We ran r²SCAN+rVV10 on tetrakis(dimethylamido)hafnium adsorbed on a full inhibitor layer of trichloro(propyl)silane (bound by Si(nPr)Cl3 → SiC3H7Cl* + 2 Cl*; 1.3 per nm²) on Ru (0001), bare (1.57 nm² periodic slab model) (remark: not checked against measurements; the inhibitors move aside, over an unknown barrier) and found that its adsorption energy for molecular (undissociated) adsorption, negative if favourable is -1.83 eV.
We ran HSE06+D3(BJ) on an interstitial H defect in the near-interface region of an amorphous HfO2/monolayer MoS2 stack (0.3 Å into the monolayer MoS2 from interface 1, bonded to 1 O at charge +1, bonded to 1 Hf at charge -1) (remark: one site in one model) and found that its total spin magnetisation in charge state 0 is 1 μ_B, its shortest bond distance from the H atom, to a neighbouring S, charge state 0 is 1.376 Å, its IAO-based partial atomic charge on H at total charge 0 is 0.10 e and its Hirshfeld spin population of the most spin-polarized atom, Mo, charge state 0 is 0.65 μ_B.
We ran r²SCAN+rVV10 on tetrakis(dimethylamido)zirconium adsorbed on a full inhibitor layer of bis(dimethylamino)dimethylsilane (bound by SiMe2(NMe2)2 + H* → SiC4H12N* + C2H7N; 2.1 per nm²) on amorphous SiO2 surface bearing 4.1 OH groups per nm² (1.45 nm² periodic slab model) (remark: one patch of a glass that a learned potential made; the slab has a lower form) and found that its shortest intermolecular H···H contact (molecule to inhibitor) is 2.16 Å, its height of the precursor Zr atom above the topmost heavy atom of the undisturbed layer is 2.2 Å and its net charge of the adsorbed molecule by Bader charge analysis is 0.01 e.
When free-standing 2H-MoTe2 ML with Ti at one Mo site and an H atom adsorbed beside it is calculated with hybrid DFT (HSE06) (remark: the same atoms are lower as another defect; such sites, shapes and spins missed their lab check), the nearest-neighbor Ti–H distance in charge state +1 is 1.84 Å, the Bader charge of the Ti atom in charge state +1 is 1.43 e, the nearest-neighbor H–Ti distance in charge state +1 is 1.84 Å, the Bader charge of the H atom in charge state +1 is -0.25 e, the total spin magnetization for charge state 0 is 1 μ_B and the nearest-neighbor Ti–H distance in charge state 0 is 1.84 Å.
We ran HSE06 on r²SCAN+rVV10 geometries on wurtzite GaN with 16.7% Y on the cation sublattice ((0001) film under -3% biaxial strain, one quasirandom Ga40Y8N48 supercell, lowest of the unconstrained polarization-reversal paths found, 48 f.u. reversed) (remark: not checked against measurements) and found that its ferroelectric switching barrier is 90.4 meV per formula unit.
When phosphorus at the oxygen position (P_O) in beta-Ga2O3 (3-fold O site (bonded to 2 tetrahedral Ga), q = +1, off-site P, without phonon–carrier scattering, defect density 1e20 cm⁻³) is calculated with r²SCAN + T-matrix and Boltzmann transport (remark: this method missed its lab check on dopants that give free carriers; the defect's scattering is probably a little low), the mean defect scattering rate of 1.5 THz phonons is 2.1 ns⁻¹, the mean defect scattering rate of 2 THz phonons is 13 ns⁻¹, the mean defect scattering rate of 3 THz phonons is 100 ns⁻¹, the mean defect scattering rate of 4 THz phonons is 110 ns⁻¹ and the mean defect scattering rate of 6 THz phonons is 100 ns⁻¹.
We ran RPBE//rev-vdW-DF2 on the reaction CoCp(CO)2(g) + 2 AlH(CH3)2(g) → CoAl(s) + AlCp(g) + 1/2 C2H4(g) + 2 CO(g) + 3 CH4(g) (remark: this method missed its lab check, putting depositions too far uphill) and found that its reaction energy (electronic) is -1.33 eV, its reaction free energy ΔG(T = 200 °C, pi = 1 bar for each gas) is -2.90 eV, its reaction free energy ΔG(T = 300 °C, pi = 1 bar for each gas) is -3.24 eV and its reaction free energy ΔG(T = 400 °C, pi = 1 bar for each gas) is -3.57 eV.
When the vapor-phase elimination of atomic I from SnClI to give SnCl is calculated with PBE0-D3(BJ)//ωB97X-D3(BJ) (remark: not checked against measurements), the bond strength (BDE, 0 K) is 2.76 eV.
When thermal ALD of NiSi2 on Si-terminated NiSi2(111) from NiCp2, then SiH3Cl (doses: 10 Pa for 2 s then 100 Pa for 10 s, with 5 s purges) is calculated with a mean-field microkinetic model on rev-vdW-DF2 (worse than guessing on published processes) (remark: this model missed its lab check; growth from the precursor alone may be false; the model has no sink for the precursor's carbon, so any that stays limits growth; some by-products' volatility is assumed; saturation is unsure, as dense layers rebuild the surface; no growth of NiSi2; that may be false, as this functional puts deposition too far uphill; not yet steady), the net Ni GPC at 100 °C is 0.00 atoms/nm² and the net Si GPC at 100 °C is 0.00 atoms/nm².
We ran PBEsol Born charges on the cell's unreacted N-H bonds (11, held in place) around the step N-MoF5* + N2H4 → N-MoF4(NHNH2)* + HF (earlier: MoF6 binds at N-H and loses F as HF; one surface proton had also moved) on (0001)-oriented β-Si3N4 with 6.0 NH2 and 6.0 NH surface species per nm² (slab model with a cell area of 1.5 nm²) (remark: not checked against measurements; rough, from few k-points) and found that its total infrared stretching intensity before the reaction step, polarised perpendicular to the surface is 124 km/mol.
We ran DFT (r2SCAN) on the recoil ejection of OH from the surface of aminated monoclinic HfO2(001), with 3.8 bridging NH2 and 3.8 bridging OH per nm² (whole OH group kicked along the outward surface normal, 2 O–Hf bonds to the surface, group's O atom 1.69 Å below the topmost atom, 1.06 nm² cell, 0 K) and found that its mean length of its O-Hf bonds to the surface (before the kick) is 2.15 Å, its O-H bond length within the group (before the kick) is 1.00 Å, its initial net Bader charge of the group is -0.70 e, its q_Bader of the kicked O (before the kick) is -1.37 e and its mean Bader charge ⟨q_Hf⟩ of its bonding partners before the recoil is 2.58 e.
When ruthenium at the aluminum position (Ru_Al) in α-Al2O3 in R-3c is calculated with hybrid DFT (HSE06), the shortest Ru–O bond length, q = +2 is 1.88 Å, the Ru off-site displacement, q = +2 is 0.06 Å, the shortest Ru–O bond length, q = +1 is 1.93 Å, the Ru off-site displacement, q = +1 is 0.06 Å, the shortest Ru–O bond length, q = 0 is 2.00 Å and the Ru off-site displacement, q = 0 is 0.04 Å.
We ran DD-PBE0 on HSE06 geometries on an aluminum-vacancy complex (Al_Si–V_Si) in Si-I (charge -2, spin 1/2, about C2h symmetry, nucleus: Si with 3 Si at 2.35 to 2.41 Å and 1 Al at 2.74 Å, with the most spin, mean of 4 alike) and found that its Voronoi spin population of the atom is 0.124 electrons.
We ran PBE0-D3(BJ)//ωB97X-D3(BJ) on the gas-phase abstraction TaF5 + SiCl3 → TaF4 + SiCl3F (remark: the same calculation in ωB97M-V missed its lab check on activation energies; a lower saddle may exist; strong spin-orbit coupling is left out) and found that its H(TS) − H(separated reactants) at 298 K on the doublet (S = 1/2) surface is 11.2 kJ mol⁻¹.
When the reaction CH3NC(CH3)NCH2* → CH3CNCH3* + CH2N* on Al-terminated θ-CuAl2(001) is calculated with harmonic transition-state theory on RPBE//rev-vdW-DF2, the lg(k_fwd/s⁻¹) at 200 °C is 2.1, the lg(k_fwd/s⁻¹) at 300 °C is 3.9, the lg(k_fwd/s⁻¹) at 400 °C is 5.2, the log10 of the reverse rate constant in s⁻¹ at 300 °C, per site at unit coverages is 3.6 and the log10 of the reactive sticking coefficient at 300 °C is 0.0.
We ran rev-vdW-DF2 on r²SCAN+rVV10 geometries on one Al atom on defect-free freestanding single-layer 1T-HfSe2 (remark: not checked against measurements; may not be converged) and found that its penetration barrier through the sheet from the landing site is 2.53 eV.
We ran r²SCAN with spin–orbit coupling on tetragonal InCuPt2 in P4/mmm (structure optimized with r2SCAN) and found that its ballistic-limit conductance per cross-sectional area, current crossing the (001) plane is 0.550 ×10¹⁵ S/m², its ballistic-limit conductance per cross-sectional area, current crossing the (100) plane is 0.413 ×10¹⁵ S/m², its ballistic-limit conductance per cross-sectional area, current crossing the (110) plane is 0.417 ×10¹⁵ S/m², its ballistic-limit conductance per cross-sectional area, current crossing the (101) plane is 0.513 ×10¹⁵ S/m² and its ballistic-limit conductance per cross-sectional area, current crossing the (111) plane is 0.487 ×10¹⁵ S/m².
When Te-doped polar orthorhombic Hf0.5Zr0.5O2 (Pca2₁) with Te on 12.5% of cation sites (zero stress, one Hf14Zr14Te4O64 SQS supercell, coherent switching path through the t-phase) is calculated with r²SCAN+rVV10 (remark: the tetragonal structure is distorted), the cell volume per cation at the saddle point is 34.56 Å^3 and the theoretical Eg (at the transition state) is 3.3 eV.
When an H atom (of a hydroxyl; nearest O at 0.991 and 1.78 Å; its O has Zn at 2.00 Å (which has 3 O), Zn at 2.11 Å (4 O), Zn at 2.16 Å (5 O)) at interstitial H (charge -1; as a hydroxyl; nearest metals Zn at 2.3 Å, Zn at 2.6 Å, Zn at 2.6 Å, In at 2.7 Å and Ga at 3.0 Å) in amorphous InGaZnO_x (In/Ga/Zn molar ratio 5/1/3) is calculated with HSE06 on r²SCAN geometries (remark: such values missed their lab check, which had only other elements; a learned potential made the glass; it may ionize in a larger cell; metals trap two of the electrons, and in HSE06 such forms are almost never as stable as charge +1), the ²H NMR quadrupolar coupling parameter C_Q is 0.222 MHz and the quadrupolar asymmetry is 0.05.
We ran DFT (r2SCAN) on osmium on a lattice site (Os_W) in cubic W in Im-3m and found that its Ω_rel (supercell size: 216 sites) is -1.7 Å^3, its d_min(defect–W) is 2.75 Å and its Q_Bader(Os), defect atom is -1.15 e.
We ran transition-state theory on optB88-vdW//r²SCAN+rVV10 on the reaction O-H* + MoO2Cl2 → O-MoO2Cl* + HCl at a full inhibitor layer of (dimethylamino)trimethylsilane (bound by SiMe3(NMe2) + H* → SiC3H9* + C2H7N; 3.0 per nm²) on hydroxylated (-111) surface of monoclinic ZrO2, with 4.5 bridging OH groups per nm² (cell footprint 1.33 nm², gas pressure set to 10 Pa) (remark: not checked against measurements; from a constrained structure, not a true saddle; the top may be a constrained point on the way into the layer; with estimated vibrations) and found that its log10 of the net rate per site in s⁻¹ at 250 °C, for this reaction in the absence of competing ones is -10.0, its log10 of the net rate per site in s⁻¹ at 400 °C, for this reaction in the absence of competing ones is -8.1 and its log10 of the net rate per site in s⁻¹ at 550 °C, for this reaction in the absence of competing ones is -6.8.
When bond scission in CH3CH2CH2C* yielding CH3CH2CHC* + H* on Si-terminated TiSi(210) (axes chosen so that b < c < a) is calculated with harmonic transition-state theory on r²SCAN+rVV10//rev-vdW-DF2 (remark: the same calculation in rev-vdW-DF2 missed its lab check on barriers), the lg(k_fwd/s⁻¹) at 200 °C is 7.6, the lg(k_fwd/s⁻¹) at 300 °C is 8.6, the lg(k_fwd/s⁻¹) at 400 °C is 9.3 and the log10 of the reverse rate constant in s⁻¹ at 300 °C, per site at unit coverages is 10.2.
We ran harmonic transition-state theory on optB88-vdW//rev-vdW-DF2 on MoOBr4(a) → MoOBr3(a) + Br(a) on the Si-terminated (112) face of the tetragonal polymorph of MoSi2 (remark: the same calculation in rev-vdW-DF2 missed its lab check on barriers; the surface itself rearranges; further bonds break past the saddle) and found that its lg(k_fwd/s⁻¹) at 200 °C is 10.5, its lg(k_fwd/s⁻¹) at 300 °C is 10.9 and its lg(k_fwd/s⁻¹) at 400 °C is 11.2.
We ran r²SCAN + T-matrix and Boltzmann transport on a silicon interstitial defect (Si_i) in zinc-blende InAs (charge state +2, free-carrier scattering neglected, defect concentration 1 × 10²⁰ cm⁻³, T = 300 K, RTA) (remark: this method missed its lab check on dopants that give free carriers; the defect's scattering is probably a little low; the host's gap nearly or wholly closes in this functional) and found that its phonon frequency at 50% thermal conductivity accumulation is 0.92 THz and its phonon mean-free-path threshold below which 50% of heat conduction occurs is 480 nm.